DFT results

Calculations on the reaction of H3PO4 with Zr(OH)3–OZr(OH)3 (model compound for ZrO2) that cleaves the Zr–O linkage in aqueous solution (plus 4 explicit H2O, etchant conc. 1 M, route beginning with attachment of the incoming group to the metal) with ωB97M-V/SMD//B3LYP-D4 (remark: this method missed its lab check; a lower path may exist; the metal has fewer neighbors than in many solids, so may react far more easily than its film; the metal may hold too few waters; ωB97M-V's barriers on metals are below measured ones; forms with a further bridge, which can be much lower, were left out) yield an activation free energy at 25 °C (largest rise from the reactants or any earlier minimum, on or off the pathway) of 58.9 kJ mol⁻¹ and a decadic logarithm of the Eyring–Polanyi rate per bond in s⁻¹ at 25 °C with etchant at 1 mol dm⁻³ of 2.5.
With PBEsol on HSE06 geometries, we obtain for the sodium-hafnium pair (Na_i–Hf_Si) in low quartz (silicon(IV) oxide) (charge 0, spin 1/2, about C1 symmetry, nucleus: Na with 6 O at 2.12 to 2.47 Å, part of the defect, 3.2 Å from the atom with the most spin) (remark: this charge is never the stable one; the isotropic part lacks core polarization) an isotropic ²³Na HFCC of 27.5 MHz and a b(²³Na) [A∥ = a + 2b] of 0.45 MHz.
With RPBE on r2SCAN geometries, we obtain for Zr substituting for W in amorphous WSi2 (averaged over the different sites) (remark: not checked against measurements; a learned potential made the glass; other atoms move most in some hops; only 2 sites gave a value; sites were chosen for an easy hop of the host's atom) a barrier to jump into a neighbouring W vacancy of 0.59 eV and an activation energy offset from tungsten self-diffusion by vacancy hopping (migration energy difference minus vacancy binding energy) of -1.88 eV.
Calculations on CH3CH(CH3)N adsorbed on θ-CuAl2(101) (Al/Cu-terminated) with rev-vdW-DF2 yield a net adsorbate charge (Bader partitioning of the electron density) of -1.43 e, a work function change upon adsorption at one adsorbate per 1.41 nm² of -0.28 eV and a highest-frequency harmonic mode of the adsorbate of 3009 1/cm.
With HSE06, we obtain for an O vacancy with added N near the interface of amorphous SiO2 on β-Ga2O3(-201) (β-Ga2O3, d = 1.0 Å from interface 1) (remark: one site in one model; the passivant doesn't stay bonded at the defect) a total spin magnetisation in charge state +5 of 0.00 Bohr magnetons, a shortest bond distance from the N atom, to a neighbouring O, charge state +5 of 1.087 Å and a net atomic charge on the N atom from IAO population analysis, charge state +5 of 0.42 e.
With r2SCAN+rVV10, we obtain for the reaction Al* + pyridine(g) → Al(py)* (py = pyridine) at a top Al atom (originally bonded to 5 F) on AlF3 in amorphous form (cell area 1.39 nm²) (remark: not checked against measurements; one site of one small amorphous model) a reaction energy of the ligand's uptake of -1.31 eV.
Calculations on oxygen-site silicon (Si_O) in β-gallium sesquioxide (O site with CN = 3 (two neighbors are tetrahedral Ga), charge 0, Si off-center after relaxation) with PBEsol yield an on-site IFC of Si (softest axis) of 18.7 eV/Å², an intermediate principal on-site spring constant k_mid of silicon of 20.4 eV/Å² and a maximum principal value of the onsite force-constant tensor Φii of the silicon atom of 24.5 eV/Å².
Calculations on a Zn atom (bonded to 5 O; 2.96 Å from the defect) at interstitial H (charge +1; as a hydroxyl; nearest metals Ga at 2.3 Å, In at 2.5 Å, Ga at 2.8 Å, In at 2.9 Å and Zn at 3.0 Å) in amorphous multicomponent oxide with In, Ga and Zn cations in a mole ratio of 5:1:3 with HSE06 on r2SCAN geometries (remark: such values missed their lab check; a learned potential made the glass; includes a lasting rearrangement of the glass) yield a ⁶⁷Zn quadrupole coupling constant (C_Q) of -23.6 MHz.